First-principles data

## KB3O5 [C2/c]
a learned potential, harmonic, on a structure that the potential relaxed and DFT didn't results
lowest Γ-point optical phonon frequency from a machine-learned potential (negative if imaginary): 35 cm^-1
ML-potential frequency of the top Gamma-point phonon excluding the LO shift: 1604 cm^-1
MLIP-predicted frequency of the softest cell-doubling mode (negative for an unstable mode): 19 cm^-1
most negative phonon frequency (MLIP, 0 if no imaginary modes): 0 cm^-1
phonon ω<sub>max</sub> (MLIP): 1614 cm^-1
average phonon frequency from a machine-learning interatomic potential: 637 cm^-1

## CsAuO<sub>2</sub> [#63]
a learned potential, harmonic, on a structure that the potential relaxed and DFT didn't results
lowest Γ-point optical phonon frequency from a machine-learned potential (negative if imaginary): 53 cm^-1
ML-potential frequency of the top Gamma-point phonon excluding the LO shift: 613 cm^-1
MLIP-predicted frequency of the softest cell-doubling mode (negative for an unstable mode): 22 cm^-1
most negative phonon frequency (MLIP, 0 if no imaginary modes): 0 cm^-1
phonon ω<sub>max</sub> (MLIP): 674 cm^-1
average phonon frequency from a machine-learning interatomic potential: 273 cm^-1